[r²SCAN with HSE06's shift] Al17.4Zr10.9Hf8O63.8 glass (remark: a learned potential made the glass): calculated optical band gap (Tauc) = 5.39 eV, n(633 nm) = 1.947
[r²SCAN with HSE06's shift] Zr27.9Al4.5Sc2.1O65.6 glass (remark: a learned potential made the glass): calculated optical band gap (Tauc) = 5.22 eV, n(633 nm) = 2.121